* Bi₄Au₃AgCa₂Ba₂ (Cm): DFT-PBEsol Au–neighbour distance averaged over the 3 closest atoms 2.849 Å, Ag–neighbour distance averaged over the 3 closest atoms 2.859 Å